Crystal	Symmetry	Case	Theory	Remark	E_f [eV]
WTi2Si2C5	R3m, no. 160	neutral Si antisite on the W site, relative to the pure elements, supercell of 40 atoms	r2SCAN+SOC	-	-0.9
PdAuO2	P63/mmc, no. 194	neutral missing Pd atom, relative to the pure elements, supercell of 32 atoms	r²SCAN	-	0.6
Mg2Pd4AuBi	R-3m	neutral Au vacancy, 32-atom cell, from the pure elements	r2SCAN+SOC	-	1.7
Sn3GeSi10	R3m, no. 160	neutral missing Sn atom (site 1 of 3), relative to the pure elements, supercell of 42 atoms	TM	doubtful: it includes the strain energy of another functional's geometry	1.7
Ca2Mg3Zn	R-3m, no. 166	neutral Zn antisite on the Mg site, relative to the pure elements, supercell of 24 atoms	SevenNet-0 (machine-learned potential)	-	-0.2
Pb2SeTe	P4/nmm, no. 129	neutral missing Te atom, relative to the pure elements, supercell of 32 atoms	LDA	-	1.9
InGaAl5P7	R3m, no. 160	neutral missing Al atom (site 4 of 5), relative to the pure elements, supercell of 42 atoms	r²SCAN	doubtful: it includes the strain energy of another functional's geometry	5.5
InGa5As3Sb3	Pmm2, no. 25	neutral missing Ga atom (site 3 of 5), relative to the pure elements, supercell of 24 atoms	HSE06	doubtful: it includes the strain energy of another functional's geometry	2.5
Ru2RhCo3Al6	Pm, no. 6	neutral Al antisite on the Ru site (site 1 of 2), relative to the pure elements, supercell of 36 atoms	PBEsol	-	1.2
Pb2SnS2Te	P-3m1	neutral Sn-on-Pb antisite, 24-atom cell, from the pure elements	PBEsol	-	0.1
Ta3W	P4/mmm, no. 123	neutral N in an interstitial position, W-rich case, periodic cell with 32 atoms	MS1	doubtful: it includes the strain energy of another functional's geometry	-1.7
TlGeVCl6	P312, no. 149	neutral missing Cl atom, relative to the pure elements, supercell of 27 atoms	r²SCAN	-	1.9
cobalt phosphoselenide (CoPSe)	P213, no. 198	neutral Co antisite on the P site, relative to the pure elements, supercell of 48 atoms	HSE06	doubtful: it includes the strain energy of another functional's geometry	3.5
MgMoFe4	F-43m	neutral Mg vacancy, 24-atom cell, from the pure elements	PBEsol	doubtful	2.4
Sc2SeS	R3m, no. 160	neutral missing Sc atom (site 2 of 2), relative to the pure elements, supercell of 52 atoms	AM05	doubtful: it includes the strain energy of another functional's geometry	2.1
Pd5SnSe2	-	neutral Sn antisite on the Se site in a sheet, relative to the pure elements, supercell of 32 atoms	r²SCAN	-	0.3